Relaxed structures from a DFT study of In on Si's site near the interface of pseudomorphic Si0.75Ge0.25 on Si(001)

They can include metastable forms and reference structures, such as a clean host or a free molecule. Learned potentials proposed many of the starting structures, and made any amorphous part.

A periodic cell (Ge60InSi419, net moment 1 μB), relaxed in HSE06:
480
Lattice="12.174 12.174 0 -12.174 12.174 0 0 0 32.9198" pbc="T T T"
Si -0.61 1.854 0.691
Ge -1.831 5.474 0.714
Si 1.829 6.683 0.708
Si -6.706 7.925 0.705
Si 5.468 7.926 0.704
Ge -3.054 9.135 0.713
Ge 9.12 9.135 0.712
Ge 0.629 10.307 0.69
Si -7.904 11.564 0.714
Si 4.269 11.565 0.714
Si -4.26 12.773 0.685
Si 7.915 12.773 0.685
Si -0.612 14.03 0.692
Si -9.136 15.204 0.711
Si 3.037 15.205 0.709
Si -5.496 16.462 0.687
Si 6.679 16.462 0.688
Ge -1.832 17.649 0.712
Si 1.829 18.857 0.707
Ge 0.63 22.481 0.689
Ge 0.014 0.025 2.086
Si -1.204 3.633 2.105
Si 2.406 4.849 2.058
Si -6.068 6.11 2.052
Si 6.106 6.111 2.052
Si -2.422 7.31 2.119
Si 1.231 8.478 2.107
Si -7.317 9.739 2.086
Si 4.856 9.739 2.085
Si -3.704 10.98 2.086
Si 8.471 10.98 2.085
Ge 0.013 12.2 2.086
Si -8.513 13.389 2.079
Si 3.659 13.39 2.078
Ge -4.864 14.619 2.081
Ge 7.31 14.618 2.081
Si -1.206 15.808 2.104
Si 2.405 17.024 2.058
Si -2.422 19.484 2.119
Si 1.232 20.652 2.107
Ge 4.249 5.497 3.436
Si -4.263 6.712 3.434
Ge 4.248 17.672 3.436
Si -4.263 18.886 3.434
Si -3.009 3.03 3.476
Si 0.604 4.277 3.459
Si -0.591 7.895 3.475
Si -9.134 9.137 3.465
Si 3.04 9.137 3.464
Si -5.505 10.355 3.46
Si 6.67 10.355 3.458
Ge -1.869 11.57 3.496
Ge 10.306 11.57 3.496
Si -10.307 12.785 3.466
Si 1.865 12.786 3.466
Si -6.704 13.971 3.46
Si 5.469 13.971 3.459
Si -3.01 15.205 3.476
Si 0.602 16.452 3.457
Si -0.592 20.068 3.475
Si 3.611 7.322 4.838
Si -4.878 8.518 4.787
Si 7.296 8.52 4.785
Si -1.198 9.71 4.826
Si -9.704 10.976 4.822
Si 2.468 10.977 4.821
Si -6.084 12.179 4.838
Si 6.089 12.178 4.836
Si 3.611 19.495 4.839
Si -1.199 21.884 4.827
Ge 1.212 2.436 4.868
Ge -3.64 4.881 4.851
Si 0.007 6.08 4.855
Si -2.454 13.422 4.894
Si 9.721 13.42 4.894
Ge 1.208 14.611 4.867
Ge -7.303 15.801 4.876
Ge 4.869 15.801 4.875
Ge -3.64 17.055 4.852
Si 0.006 18.253 4.855
Si -1.788 5.467 6.25
Si 1.824 6.685 6.223
Ge -6.693 7.886 6.204
Ge 5.482 7.888 6.2
Ge -3.037 9.081 6.2
Ge 0.622 10.371 6.222
Si -7.911 11.62 6.2
Si 4.262 11.62 6.197
Si -4.286 12.819 6.222
Si 7.886 12.817 6.221
Si 1.823 18.858 6.223
Ge -3.038 21.254 6.201
Ge 0.622 22.545 6.222
Si -0.638 1.827 6.269
Si 3.032 3.052 6.285
Si -0.64 14.003 6.271
Si 3.028 15.227 6.282
Si -5.464 16.429 6.263
Si 6.708 16.429 6.261
Si -1.789 17.64 6.252
Si 0.002 0.032 7.643
Si -1.211 3.653 7.633
Si 2.432 4.882 7.622
Si -2.45 7.249 7.617
Si 1.21 8.501 7.582
Ge -7.29 9.79 7.598
Ge 4.883 9.79 7.597
Ge -3.632 10.98 7.61
Ge 8.541 10.979 7.612
Si 0 12.207 7.643
Si -8.515 13.402 7.62
Si 3.653 13.403 7.613
Si -4.868 14.617 7.62
Si 7.304 14.617 7.617
Si -1.215 15.828 7.64
Si 2.429 17.055 7.622
Si -6.091 18.232 7.62
Si 6.082 18.227 7.623
Si -2.45 19.423 7.618
Si 1.21 20.674 7.581
Si 0.616 4.271 8.997
Si 4.266 5.453 8.982
Si -4.268 6.649 8.972
Ge -0.618 7.919 9.003
Ge 3.008 9.148 9.001
Si -5.459 10.36 9
Si 6.712 10.358 9
Si -1.795 11.579 9.024
Si 10.379 11.578 9.023
Si -10.338 12.808 8.989
Si 1.835 12.808 8.987
Si -6.694 14.033 8.98
Si 5.472 14.035 8.97
Si -3.047 15.208 8.998
Si 9.131 15.205 8.986
Si 0.615 16.444 9
Si 4.262 17.621 8.986
Si -4.269 18.824 8.973
Ge -0.617 20.093 9.003
Ge 3.007 21.321 9
Si -3.678 4.842 10.342
Si 1.257 2.46 10.353
Si 0.03 6.079 10.383
Ge 3.662 7.272 10.409
Ge -4.855 8.506 10.374
Ge 7.317 8.505 10.376
Si -1.221 9.767 10.412
Si -9.798 10.991 10.373
Si 2.375 10.993 10.374
Ge -6.053 12.205 10.377
Ge 6.108 12.21 10.366
Si -2.444 13.389 10.367
Si 9.733 13.391 10.361
Si 1.256 14.632 10.357
Si -7.3 15.832 10.373
Si 4.868 15.822 10.378
Si -3.688 17.022 10.354
Si 0.029 18.253 10.385
Ge 3.662 19.445 10.407
Si -1.219 21.94 10.411
Ge -0.581 1.801 11.74
Si 3.052 3.075 11.743
Ge -1.851 5.511 11.732
Ge -0.579 13.969 11.742
Si 6.7 16.427 11.735
Ge -1.853 17.69 11.736
Si 1.811 6.677 11.793
Si -6.671 7.876 11.793
Si 5.503 7.875 11.798
Si -3.036 9.166 11.78
Si 9.138 9.165 11.779
Si 0.608 10.346 11.769
Ge -7.951 11.583 11.761
Ge 4.221 11.582 11.763
Si -4.219 12.807 11.792
Si 7.942 12.813 11.769
Si 3.048 15.231 11.757
Si -5.483 16.436 11.755
Si 1.811 18.85 11.793
Si 0.608 22.521 11.769
Si 2.451 4.87 13.148
Si -6.054 6.056 13.134
Si -2.473 7.342 13.138
Si 1.241 8.529 13.122
Si 8.508 10.985 13.128
Si -8.554 13.44 13.123
Si -4.849 14.634 13.129
Si 7.323 14.633 13.12
Si 2.454 17.043 13.15
Si -2.474 19.52 13.146
Si 1.242 20.702 13.123
Ge -1.216 3.662 13.175
Ge -7.295 9.714 13.186
Ge 4.879 9.714 13.186
Si -3.644 10.975 13.156
Si 0.011 12.137 13.166
Si 3.61 13.421 13.15
Ge -1.222 15.834 13.172
Si -6.075 18.239 13.163
Si 0.009 24.314 13.158
Si 0.651 4.262 14.523
Si 4.266 5.48 14.529
Si -4.263 6.707 14.523
Ge -0.616 7.951 14.509
Si -1.82 11.56 14.521
Si 10.323 11.574 14.484
Si 1.83 12.748 14.521
Si -10.33 12.774 14.486
Ge -6.697 14.008 14.526
Ge 5.482 14.002 14.525
Si -3.08 15.254 14.544
Si 9.09 15.254 14.536
Si 0.652 16.426 14.517
Si 4.3 17.638 14.495
Si -4.264 18.881 14.534
Ge -0.615 20.135 14.519
Si 3.018 9.105 14.553
Si -5.442 10.362 14.554
Si 6.735 10.359 14.551
Si 3.017 21.282 14.556
Ge 1.228 2.418 15.917
Si -3.663 4.895 15.905
Ge 0.019 6.077 15.929
Si 3.657 7.295 15.908
Si -4.854 8.526 15.902
Si 7.316 8.526 15.91
Si -1.224 9.776 15.925
Si 2.433 10.941 15.905
Si -9.741 10.981 15.864
Si 6.087 12.149 15.925
Si -6.093 12.153 15.927
Ge -2.455 13.399 15.914
Ge 9.713 13.402 15.907
Ge 1.233 14.595 15.928
Si -7.302 15.857 15.924
Si 4.878 15.855 15.922
Si -3.659 17.069 15.917
Ge 0.012 18.248 15.93
Si 3.698 19.449 15.869
Si -1.263 21.986 15.891
Si 1.956 18.736 17.222
Si 0.564 22.666 17.166
Si -0.633 1.867 17.317
Si -1.856 5.486 17.294
Si 1.863 6.701 17.31
Si -6.677 7.915 17.265
Si 5.483 7.911 17.267
Si -3.04 9.14 17.279
Si 9.133 9.132 17.286
Si 0.61 10.359 17.28
Si 4.26 11.535 17.273
Si -7.928 11.553 17.271
Si -4.295 12.774 17.307
Si 7.88 12.769 17.307
Si -0.616 14.004 17.321
Si -9.1 15.226 17.301
Si 3.099 15.187 17.307
Si -5.478 16.449 17.283
Si 6.702 16.447 17.28
Si -1.848 17.647 17.314
Si -0.023 0.039 18.637
Si -6.081 6.094 18.642
Si 6.056 6.084 18.646
Si -2.438 7.319 18.645
Si 1.222 8.531 18.645
Si -7.261 9.747 18.639
Si 4.87 9.723 18.643
Si -8.514 13.384 18.642
Si 3.678 13.356 18.65
Si -4.879 14.616 18.648
Si 7.297 14.613 18.646
In 1.186 20.725 18.639
Si -1.244 3.681 18.662
Si 2.43 4.863 18.662
Si 8.51 10.947 18.655
Si -3.633 10.961 18.652
Si 0.011 12.175 18.657
Si -1.227 15.827 18.669
Si 2.465 16.994 18.668
Si -2.487 19.47 18.668
Si 0.598 4.26 20.012
Si 4.246 5.473 20.019
Si -4.258 6.699 20.009
Si -0.605 7.912 20.004
Si 3.044 9.132 20.012
Si 6.688 10.337 20.015
Si -5.446 10.351 20.009
Si -1.812 11.566 20.014
Si 10.345 11.551 20.007
Si -10.348 12.774 19.995
Si 1.838 12.785 20.012
Si -6.697 13.998 20.012
Si 5.486 13.993 20.018
Si -3.055 15.214 20.019
Si 9.119 15.212 20.017
Si 0.606 16.442 20.017
Si 4.282 17.648 20.021
Si -4.306 18.861 20.011
Si -8.973 9.146 20.096
Si -0.736 20.037 20.108
Si 1.214 2.425 21.363
Si -3.658 4.868 21.372
Si -0.002 6.087 21.371
Si 3.644 7.304 21.375
Si -4.871 8.518 21.375
Si 7.291 8.517 21.382
Si -1.215 9.734 21.37
Si -9.733 10.961 21.376
Si 2.438 10.957 21.373
Si -6.087 12.169 21.369
Si 6.09 12.166 21.375
Si -2.438 13.387 21.374
Si 9.734 13.379 21.369
Si 1.216 14.61 21.37
Si -7.309 15.821 21.375
Si 4.875 15.82 21.378
Si -3.663 17.042 21.375
Si -0.031 18.238 21.409
Si 3.686 19.462 21.408
Si -1.265 21.908 21.404
Si -0.612 1.817 22.725
Si 3.036 3.04 22.73
Si -1.828 5.474 22.729
Si 1.821 6.696 22.735
Si 5.467 7.911 22.739
Si -3.041 9.125 22.733
Si 0.609 10.345 22.732
Si -7.91 11.574 22.742
Si 4.26 11.566 22.735
Si -4.262 12.776 22.735
Si 7.913 12.773 22.738
Si -0.611 13.997 22.733
Si 3.041 15.22 22.732
Si -5.484 16.429 22.736
Si 6.699 16.429 22.74
Si 1.821 18.869 22.731
Si 0.602 22.509 22.721
Si -6.67 7.894 22.764
Si 9.099 9.139 22.764
Si -1.842 17.622 22.761
Si -1.219 3.645 24.088
Si 2.43 4.867 24.09
Si -6.071 6.072 24.116
Si 6.082 6.083 24.095
Si -2.435 7.297 24.093
Si 1.214 8.521 24.095
Si -7.307 9.736 24.092
Si 4.863 9.739 24.097
Si -3.655 10.95 24.094
Si 8.5 10.959 24.119
Si -0.003 12.17 24.091
Si -8.525 13.397 24.099
Si 3.648 13.393 24.092
Si -4.873 14.602 24.094
Si 7.306 14.601 24.094
Si -1.231 15.804 24.114
Si 2.431 17.045 24.092
Si -2.443 19.472 24.096
Si 1.213 20.693 24.092
Si -0.003 24.339 24.086
Si -10.354 12.78 25.45
Si 0.605 4.257 25.45
Si 4.256 5.474 25.451
Si -4.248 6.685 25.467
Si -0.611 7.909 25.454
Si 3.038 9.131 25.454
Si -5.481 10.343 25.454
Si 6.678 10.349 25.47
Si -1.829 11.561 25.455
Si 10.346 11.562 25.455
Si 1.822 12.783 25.452
Si -6.697 13.999 25.457
Si 5.475 13.997 25.452
Si -3.054 15.199 25.468
Si 9.132 15.209 25.453
Si 0.605 16.432 25.454
Si 4.258 17.647 25.455
Si -4.266 18.864 25.457
Si -0.614 20.083 25.452
Si 3.04 21.303 25.45
Si 1.214 2.433 26.812
Si -3.648 4.856 26.821
Si -0.003 6.083 26.813
Si 3.648 7.303 26.808
Si -4.869 8.516 26.813
Si 7.301 8.517 26.815
Si -1.22 9.735 26.814
Si -9.742 10.956 26.809
Si 2.431 10.959 26.812
Si -6.092 12.169 26.813
Si 6.074 12.176 26.822
Si -2.441 13.38 26.825
Si 9.74 13.388 26.817
Si 1.215 14.609 26.814
Si -7.307 15.825 26.813
Si 4.867 15.822 26.812
Si -3.66 17.035 26.816
Si -0.004 18.259 26.813
Si 3.649 19.477 26.808
Si -1.219 21.91 26.813
Si -0.608 1.827 28.176
Si 3.042 3.042 28.171
Si -1.825 5.468 28.177
Si 1.825 6.695 28.169
Si -6.697 7.906 28.166
Si 5.474 7.907 28.168
Si -3.046 9.129 28.175
Si 9.127 9.13 28.173
Si 0.607 10.347 28.17
Si -7.919 11.563 28.173
Si 4.25 11.567 28.18
Si -4.27 12.774 28.179
Si 7.907 12.78 28.172
Si -0.61 14 28.176
Si 3.043 15.216 28.174
Si -5.485 16.429 28.177
Si 6.692 16.427 28.174
Si -1.832 17.645 28.172
Si 1.825 18.87 28.169
Si 0.609 22.52 28.169
Si -1.216 3.649 29.544
Si 2.435 4.87 29.529
Si 6.075 6.082 29.531
Si -2.441 7.298 29.527
Si 1.219 8.523 29.529
Si -7.303 9.732 29.523
Si 4.869 9.733 29.524
Si -3.657 10.954 29.538
Si 8.519 10.958 29.533
Si -12.169 12.173 29.529
Si 0.003 12.174 29.531
Si -8.524 13.392 29.534
Si 3.647 13.395 29.54
Si -4.879 14.602 29.536
Si 7.298 14.603 29.536
Si -1.22 15.825 29.539
Si 2.435 17.046 29.528
Si 6.078 18.255 29.528
Si -2.443 19.473 29.526
Si 1.22 20.697 29.529
Si 0.617 4.262 30.894
Si 4.253 5.478 30.9
Si -4.273 6.694 30.883
Si -0.611 7.906 30.877
Si -9.121 9.123 30.888
Si 3.052 9.123 30.889
Si -5.487 10.345 30.89
Si 6.689 10.348 30.888
Si -1.824 11.572 30.887
Si 10.351 11.572 30.885
Si -10.347 12.781 30.894
Si 1.824 12.783 30.897
Si -6.703 13.999 30.903
Si 5.473 14 30.904
Si -3.052 15.211 30.893
Si 9.124 15.211 30.894
Si 0.615 16.438 30.891
Si 4.255 17.652 30.898
Si -4.274 18.869 30.883
Si -0.612 20.08 30.876
Si -3.68 4.865 32.237
Si 0.019 6.097 32.245
Si -4.901 8.512 32.242
Si 7.273 8.514 32.24
Si -1.221 9.734 32.219
Si -9.699 10.959 32.239
Si 2.474 10.959 32.239
Si -3.682 17.04 32.236
Si 0.019 18.271 32.243
Si -1.221 21.908 32.218
Si 1.221 2.436 32.255
Si 3.648 7.303 32.266
Si -6.089 12.169 32.258
Si 6.085 12.17 32.258
Si -2.432 13.392 32.259
Si 9.743 13.391 32.258
Si 1.218 14.612 32.255
Si -7.319 15.826 32.264
Si 4.855 15.827 32.263
Si 3.649 19.477 32.266

A periodic cell (Ge60InSi419, charge -1), relaxed in HSE06:
480
Lattice="12.174 12.174 0 -12.174 12.174 0 0 0 32.9198" pbc="T T T"
Si -0.61 1.855 0.691
Ge -1.831 5.475 0.713
Si 1.83 6.684 0.708
Si -6.706 7.926 0.705
Si 5.469 7.927 0.705
Ge -3.054 9.135 0.713
Ge 9.121 9.136 0.713
Ge 0.63 10.308 0.69
Si -7.904 11.565 0.714
Si 4.27 11.565 0.714
Si -4.26 12.773 0.685
Si 7.915 12.774 0.685
Si -0.611 14.03 0.692
Si -9.136 15.204 0.711
Si 3.037 15.205 0.71
Si -5.495 16.462 0.688
Si 6.678 16.462 0.687
Ge -1.831 17.649 0.713
Si 1.83 18.858 0.707
Ge 0.63 22.482 0.689
Ge 0.013 0.026 2.086
Si -1.205 3.632 2.105
Si 2.405 4.849 2.058
Si -6.069 6.11 2.052
Si 6.106 6.111 2.052
Si -2.423 7.31 2.119
Si 1.231 8.478 2.107
Si -7.318 9.738 2.086
Si 4.857 9.739 2.086
Si -3.704 10.98 2.087
Si 8.471 10.981 2.086
Ge 0.013 12.2 2.086
Si -8.514 13.388 2.079
Si 3.659 13.389 2.079
Ge -4.864 14.618 2.081
Ge 7.31 14.618 2.081
Si -1.205 15.807 2.105
Si 2.405 17.024 2.058
Si -2.422 19.484 2.119
Si 1.231 20.652 2.107
Ge 4.248 5.497 3.436
Si -4.264 6.71 3.433
Ge 4.248 17.671 3.437
Si -4.263 18.885 3.435
Si -3.01 3.03 3.476
Si 0.603 4.276 3.459
Si -0.592 7.894 3.475
Si -9.134 9.136 3.465
Si 3.04 9.136 3.464
Si -5.505 10.353 3.46
Si 6.67 10.354 3.458
Ge -1.869 11.569 3.497
Ge 10.305 11.569 3.497
Si -10.308 12.784 3.466
Si 1.865 12.785 3.467
Si -6.705 13.97 3.46
Si 5.469 13.97 3.46
Si -3.01 15.204 3.477
Si 0.602 16.451 3.458
Si -0.592 20.068 3.476
Si 3.61 7.32 4.839
Si -4.881 8.515 4.785
Si 7.296 8.518 4.785
Si -1.2 9.708 4.827
Si -9.706 10.975 4.823
Si 2.468 10.975 4.822
Si -6.086 12.177 4.838
Si 6.089 12.177 4.837
Si 3.61 19.494 4.84
Si -1.199 21.883 4.827
Ge 1.211 2.434 4.868
Ge -3.641 4.88 4.852
Si 0.005 6.078 4.855
Si -2.455 13.42 4.895
Si 9.72 13.419 4.895
Ge 1.207 14.61 4.868
Ge -7.305 15.799 4.876
Ge 4.868 15.8 4.876
Ge -3.641 17.054 4.853
Si 0.005 18.251 4.856
Si 1.822 6.683 6.223
Ge -6.695 7.884 6.205
Ge 5.48 7.886 6.201
Ge -3.04 9.076 6.198
Ge 0.621 10.368 6.222
Si -7.913 11.618 6.2
Si 4.262 11.617 6.197
Si -4.288 12.816 6.222
Si 7.886 12.816 6.222
Si 1.822 18.856 6.225
Ge -3.039 21.252 6.202
Ge 0.621 22.543 6.223
Si -0.639 1.825 6.27
Si 3.03 3.05 6.287
Si -1.79 5.465 6.25
Si -0.642 14 6.273
Si 3.027 15.225 6.284
Si -5.466 16.426 6.263
Si 6.707 16.427 6.263
Si -1.79 17.638 6.253
Si 0 0.029 7.644
Si -1.213 3.651 7.634
Si 2.429 4.88 7.623
Si -2.452 7.246 7.618
Si 1.208 8.498 7.582
Ge -7.293 9.787 7.6
Ge 4.882 9.787 7.598
Ge -3.635 10.973 7.607
Ge 8.54 10.976 7.613
Si -0.002 12.202 7.643
Si -8.517 13.4 7.621
Si 3.653 13.4 7.614
Si -4.871 14.614 7.62
Si 7.303 14.614 7.618
Si -1.216 15.825 7.641
Si 2.428 17.052 7.624
Si -6.093 18.228 7.62
Si 6.079 18.225 7.625
Si -2.451 19.42 7.62
Si 1.208 20.671 7.582
Si 0.614 4.268 8.999
Si 4.264 5.449 8.983
Si -4.27 6.647 8.974
Ge -0.62 7.915 9.004
Ge 3.005 9.144 9.001
Si -5.462 10.356 9.001
Si 6.711 10.355 9.002
Si -1.801 11.57 9.019
Si 10.377 11.575 9.025
Si -10.34 12.806 8.991
Si 1.834 12.804 8.987
Si -6.697 14.03 8.981
Si 5.471 14.032 8.971
Si -3.05 15.204 8.997
Si 9.13 15.202 8.988
Si 0.614 16.441 9.002
Si 4.261 17.619 8.989
Si -4.271 18.82 8.973
Ge -0.619 20.089 9.005
Ge 3.004 21.318 9.003
Si -3.681 4.839 10.344
Si 1.254 2.457 10.356
Si 0.027 6.075 10.385
Ge 3.661 7.268 10.409
Ge -4.86 8.503 10.377
Ge 7.317 8.501 10.377
Si -1.223 9.762 10.412
Si -9.801 10.988 10.375
Si 2.374 10.988 10.373
Ge -6.057 12.201 10.379
Ge 6.108 12.206 10.368
Si -2.449 13.378 10.36
Si 9.732 13.388 10.364
Si 1.255 14.625 10.355
Si -7.302 15.828 10.374
Si 4.866 15.817 10.378
Si -3.689 17.018 10.354
Si 0.027 18.249 10.387
Ge 3.658 19.441 10.411
Si -1.221 21.937 10.414
Ge -0.583 1.797 11.744
Si 3.05 3.07 11.745
Ge -1.855 5.509 11.736
Ge -0.587 13.954 11.73
Si 6.698 16.424 11.738
Ge -1.856 17.683 11.737
Si 1.809 6.672 11.794
Si -6.674 7.873 11.797
Si 5.501 7.871 11.798
Si -3.039 9.163 11.781
Si 9.137 9.16 11.781
Si 0.606 10.341 11.768
Ge -7.955 11.578 11.764
Ge 4.219 11.578 11.764
Si -4.223 12.803 11.791
Si 7.941 12.809 11.773
Si 3.045 15.228 11.757
Si -5.486 16.431 11.755
Si 1.808 18.845 11.797
Si 0.607 22.515 11.773
Si -2.478 7.34 13.142
Si 1.239 8.524 13.122
Si 8.51 10.981 13.131
Si -8.558 13.436 13.127
Si 3.609 13.416 13.149
Si -4.853 14.629 13.13
Si 7.322 14.629 13.123
Si 2.45 17.034 13.148
Si 6.113 18.225 13.137
Si -2.471 19.514 13.149
Si 1.238 20.698 13.129
Ge -1.218 3.659 13.179
Si 2.449 4.867 13.15
Ge -7.302 9.71 13.192
Ge 4.879 9.71 13.186
Si -3.648 10.972 13.158
Si 0.01 12.129 13.163
Ge -1.225 15.812 13.156
Si -6.075 18.235 13.163
Si 0.008 24.309 13.163
Si 0.65 4.259 14.526
Si 4.264 5.476 14.529
Si -4.271 6.706 14.527
Ge -0.62 7.949 14.511
Si -1.822 11.557 14.52
Si 10.324 11.565 14.49
Si 1.827 12.743 14.52
Si -10.332 12.767 14.491
Ge -6.7 14.003 14.527
Ge 5.478 14.002 14.527
Si -3.082 15.25 14.539
Si 9.088 15.25 14.541
Si 0.635 16.409 14.497
Si 4.291 17.642 14.499
Si -4.265 18.876 14.532
Ge -0.616 20.122 14.526
Si 3.016 9.1 14.553
Si -5.446 10.359 14.557
Si 6.734 10.355 14.552
Si 3.012 21.276 14.566
Ge 1.227 2.416 15.919
Si -3.666 4.894 15.908
Ge 0.017 6.076 15.931
Si 3.657 7.292 15.908
Si -4.867 8.524 15.91
Si 7.319 8.523 15.91
Si -1.229 9.775 15.926
Si 2.433 10.936 15.902
Si -9.746 10.976 15.874
Si 6.088 12.147 15.924
Si -6.097 12.151 15.931
Ge -2.456 13.398 15.913
Ge 9.716 13.398 15.91
Ge 1.235 14.589 15.919
Si -7.304 15.853 15.924
Si 4.873 15.853 15.921
Si -3.657 17.065 15.915
Ge 0.022 18.211 15.905
Si 3.679 19.436 15.877
Si -1.251 21.978 15.897
Si 1.911 18.755 17.224
Si 0.562 22.662 17.183
Si -0.633 1.868 17.324
Si -1.859 5.488 17.296
Si 1.863 6.701 17.311
Si -6.699 7.92 17.27
Si 5.485 7.908 17.266
Si -3.047 9.141 17.28
Si 0.608 10.359 17.279
Si -7.93 11.548 17.277
Si 4.26 11.532 17.272
Si -4.296 12.772 17.307
Si 7.879 12.768 17.308
Si -0.614 14.005 17.317
Si -9.1 15.224 17.303
Si 3.093 15.188 17.308
Si -5.478 16.446 17.28
Si 6.695 16.451 17.281
Si -1.844 17.646 17.301
Si -3.037 21.303 17.285
Si -0.016 0.04 18.639
Si -6.089 6.099 18.643
Si 6.059 6.082 18.645
Si -2.441 7.322 18.647
Si 1.222 8.532 18.645
Si 4.872 9.721 18.641
Si -8.514 13.383 18.646
Si 3.678 13.356 18.643
Si -4.878 14.616 18.648
Si 7.296 14.616 18.645
Si 2.461 17 18.646
In 1.219 20.713 18.643
Si -1.244 3.684 18.663
Si 2.431 4.863 18.663
Si -7.268 9.749 18.658
Si 8.515 10.946 18.654
Si -3.633 10.964 18.656
Si 0.013 12.178 18.656
Si -1.225 15.83 18.664
Si -2.477 19.466 18.664
Si 0.598 4.263 20.014
Si 4.248 5.474 20.018
Si -4.265 6.704 20.009
Si -0.606 7.915 20.004
Si 3.045 9.134 20.01
Si 6.69 10.339 20.012
Si -5.448 10.356 20.007
Si -1.809 11.569 20.012
Si 10.349 11.553 20.008
Si -10.346 12.777 20.005
Si 1.84 12.788 20.009
Si -6.696 13.998 20.013
Si 5.483 13.999 20.015
Si -3.052 15.216 20.016
Si 9.117 15.215 20.017
Si 0.611 16.448 20.009
Si 4.264 17.663 20.014
Si -4.301 18.861 20.004
Si -9.006 9.177 20.102
Si -0.73 20.046 20.095
Si 1.217 2.43 21.365
Si -3.659 4.873 21.37
Si -0.001 6.092 21.371
Si 3.647 7.306 21.373
Si -4.871 8.524 21.377
Si 7.298 8.518 21.377
Si -1.214 9.738 21.371
Si -9.707 10.98 21.401
Si 2.439 10.961 21.371
Si -6.083 12.174 21.374
Si 6.091 12.171 21.371
Si -2.434 13.391 21.373
Si 9.736 13.381 21.367
Si 1.217 14.617 21.364
Si -7.307 15.823 21.375
Si 4.871 15.833 21.369
Si -3.66 17.045 21.373
Si -0.028 18.246 21.399
Si 3.686 19.485 21.401
Si -1.254 21.907 21.399
Si -0.61 1.821 22.726
Si 3.038 3.046 22.733
Si -1.829 5.478 22.728
Si 1.822 6.7 22.734
Si 5.473 7.914 22.735
Si -3.041 9.129 22.732
Si 0.611 10.349 22.73
Si 4.263 11.57 22.732
Si -4.259 12.781 22.734
Si 7.914 12.777 22.736
Si -0.607 14.001 22.73
Si 3.042 15.225 22.728
Si -5.481 16.432 22.735
Si 6.695 16.436 22.736
Si 1.824 18.877 22.722
Si 0.609 22.519 22.719
Si -6.675 7.899 22.761
Si 9.107 9.145 22.76
Si -7.904 11.596 22.76
Si -1.835 17.626 22.755
Si -1.218 3.65 24.087
Si 2.432 4.872 24.091
Si -6.07 6.08 24.114
Si 6.085 6.087 24.093
Si -2.433 7.302 24.093
Si 1.216 8.525 24.094
Si -7.301 9.743 24.093
Si 4.866 9.742 24.093
Si -3.651 10.955 24.094
Si 8.503 10.962 24.116
Si -0.001 12.175 24.09
Si -8.514 13.412 24.113
Si 3.65 13.398 24.088
Si -4.869 14.607 24.096
Si 7.305 14.607 24.09
Si -1.227 15.81 24.111
Si 2.432 17.053 24.086
Si -2.439 19.475 24.092
Si 1.216 20.699 24.088
Si 0 24.342 24.085
Si 0.606 4.262 25.45
Si -9.131 9.134 25.447
Si 1.825 12.788 25.449
Si 5.476 14.002 25.449
Si -0.61 20.087 25.449
Si -3.042 3.04 25.451
Si 4.259 5.479 25.451
Si -4.247 6.688 25.466
Si -0.609 7.913 25.453
Si 3.041 9.135 25.452
Si -5.478 10.347 25.455
Si 6.681 10.352 25.468
Si -1.826 11.565 25.454
Si 10.348 11.567 25.454
Si -10.351 12.786 25.45
Si -6.691 14.012 25.466
Si -3.049 15.204 25.466
Si 0.609 16.437 25.451
Si 4.26 17.652 25.451
Si -4.262 18.867 25.454
Si 1.216 2.438 26.812
Si -3.646 4.86 26.82
Si -0.001 6.086 26.813
Si 3.651 7.307 26.807
Si -4.866 8.52 26.813
Si 7.303 8.52 26.813
Si -1.218 9.739 26.813
Si -9.74 10.96 26.808
Si 2.433 10.963 26.81
Si -6.088 12.174 26.815
Si 6.075 12.179 26.819
Si -2.438 13.384 26.825
Si 9.74 13.392 26.816
Si 1.217 14.613 26.812
Si -7.302 15.834 26.819
Si 4.868 15.826 26.809
Si -3.656 17.039 26.815
Si -0.002 18.263 26.811
Si 3.651 19.481 26.805
Si -1.218 21.913 26.811
Si -0.608 1.831 28.176
Si 3.044 3.046 28.171
Si -1.824 5.471 28.177
Si 1.827 6.698 28.169
Si -6.696 7.909 28.164
Si 5.477 7.91 28.168
Si -3.043 9.132 28.175
Si 9.13 9.133 28.171
Si 0.61 10.35 28.169
Si -7.917 11.567 28.172
Si 4.252 11.57 28.178
Si -4.267 12.778 28.179
Si 7.908 12.784 28.171
Si -0.607 14.004 28.175
Si 3.045 15.219 28.172
Si -5.48 16.436 28.18
Si 6.692 16.431 28.172
Si -1.829 17.649 28.171
Si 1.827 18.873 28.167
Si 0.61 22.523 28.168
Si -1.215 3.652 29.544
Si 2.437 4.874 29.529
Si 6.078 6.087 29.534
Si -2.44 7.3 29.527
Si 1.221 8.525 29.529
Si -7.302 9.735 29.522
Si 4.871 9.736 29.523
Si -3.654 10.957 29.538
Si 8.52 10.96 29.532
Si -12.169 12.175 29.528
Si 0.005 12.176 29.53
Si -8.522 13.395 29.534
Si 3.648 13.397 29.538
Si -4.876 14.605 29.537
Si 7.298 14.605 29.535
Si -1.218 15.828 29.539
Si 2.436 17.048 29.527
Si 6.078 18.257 29.527
Si -2.441 19.475 29.526
Si 1.221 20.699 29.528
Si 0.618 4.264 30.894
Si 4.255 5.48 30.9
Si -4.273 6.696 30.883
Si -0.61 7.908 30.877
Si -9.12 9.125 30.887
Si 3.053 9.125 30.889
Si -5.485 10.347 30.89
Si 6.69 10.35 30.888
Si -1.822 11.574 30.887
Si 10.351 11.574 30.884
Si -10.346 12.783 30.893
Si 1.826 12.784 30.897
Si -6.701 14.001 30.903
Si 5.473 14.001 30.903
Si -3.05 15.214 30.893
Si 9.124 15.213 30.893
Si 0.616 16.439 30.891
Si 4.255 17.654 30.897
Si -4.271 18.873 30.885
Si -0.61 20.082 30.876
Si -3.681 4.866 32.236
Si 0.02 6.098 32.245
Si -4.901 8.514 32.241
Si 7.274 8.517 32.241
Si -1.221 9.735 32.219
Si -9.699 10.96 32.238
Si 2.475 10.961 32.239
Si -3.68 17.041 32.236
Si 0.019 18.272 32.243
Si -1.221 21.91 32.217
Si 1.221 2.437 32.255
Si 3.649 7.304 32.266
Si -6.088 12.17 32.258
Si 6.086 12.171 32.258
Si -2.431 13.393 32.259
Si 9.743 13.392 32.258
Si 1.218 14.613 32.255
Si -7.319 15.827 32.264
Si 4.855 15.828 32.263
Si 3.649 19.478 32.265
